First-principles data

Q: What does r²SCAN, averaged at 300 K give for ordered W0.5Mo0.5Se2 (space group P-6m2)?
A: The mean hole effective mass mh* is 1.04 m_0.